First-principles data

r²SCAN run on Ca2PtGa3 (space group P63/mmc) finished: abs. cross section per particle volume (small sphere in water, 400–700 nm) = 15 μm²/μm³, abs. cross section per particle volume (small sphere in water, 700–1350 nm) = 4.4 μm²/μm³
r²SCAN run on BInIrRh2 (space group P4/mmm) finished: abs. cross section per particle volume (small sphere in water, 400–700 nm) = 14 μm²/μm³, abs. cross section per particle volume (small sphere in water, 700–1350 nm) = 2.9 μm²/μm³